{"formula": "ZnSi2O5", "sg": "C2/c", "xc": "DFT-PBEsol", "electron effective mass m* [m_e]": 0.40}